1. BeMg2Zn2Te5 (R3m), +1.2% uniaxial strain along [1-100]: HSE06 hybrid DFT calculated electronic band gap 2.59 eV
2. BaPdZn2Si (I4mm): PET-OMat-S (machine-learned potential) E_form -0.41 eV/atom
3. C₂MgN₂S₂ (P2₁/c), in the C₂HgN₂S₂ lattice: r2SCAN+D3(BJ) average nearest-neighbor distance ⟨d_NN⟩ 1.441 Å, Mg-site bond length averaged over the 2 nearest neighbours 2.111 Å
4. Ba₄Tl₃InBiAs₃ (Cm): MACE-MPA-0+D3(BJ) (machine-learned potential) v_t (polycrystal) 1.614 km s⁻¹, elastic Debye temperature θ_D 164.2 K